[DFT-PBE] (100) ordered In₀.₄Al₀.₆P surface (Imm2, #44), 4.0 Å film: VBM depth below vacuum = 5.71 eV